{"compound": "Ba3Pt3AlZn2In3", "space_group": "Cm", "method": "DFT (PBEsol)", "volume [Å³ per atom]": 25.8}
{"compound": "CaMgTe2", "space_group": "R-3m", "system": "biaxial ε_∥ = -2.4%, (0001) plane", "method": "MACE-MPA-0 (machine-learned potential)", "volume [Å³ per atom]": 28.5}
{"compound": "La2CSe", "space_group": "P63/mmc", "method": "DFT (PBEsol)", "volume [Å³ per atom]": 24.1}
{"compound": "Hg4ZnSe2Te3", "space_group": "Imm2", "method": "PET-OMat-S (machine-learned potential)", "volume [Å³ per atom]": 32.8}
{"compound": "Ga2Al4P3As3", "space_group": "P-4m2", "method": "SOGGA", "volume [Å³ per atom]": 21.4}
{"compound": "KCaBi", "space_group": "P4/nmm", "method": "DFT (r2SCAN)", "volume [Å³ per atom]": 40.9}
{"compound": "Sc2HfIn", "space_group": "P4/mmm", "method": "DFT (PBEsol)", "volume [Å³ per atom]": 22.0}
{"compound": "WCu2Ni", "space_group": "Pmmm", "method": "DFT (r2SCAN)", "volume [Å³ per atom]": 12.3}